ZnLa2 (Cmcm, no. 63) was studied in optB86b-vdW (remark: doubtful: it includes the strain energy of another functional's geometry), where its enthalpy of formation equals -0.2 eV atom⁻¹.